DFT results

Task: estimate the r2SCAN+U ΔSCF result for Ca₆HfO₈ (No. 225).
Answer: Ce³⁺ Stokes shift 0.26 eV

Task: estimate the PBEsol ΔSCF result for Gd₃AlO₆ (No. 36).
Answer: Ce³⁺ Stokes shift 0.51 eV

Task: estimate the PBEsol ΔSCF result for Ba₂Ca(BO₃)₂ (No. 12).
Answer: Ce³⁺ Stokes shift 0.44 eV

Task: estimate the r2SCAN+U ΔSCF result for Sr₂SiS₄ (No. 11) (site: Sr1).
Answer: Ce³⁺ Stokes shift 0.37 eV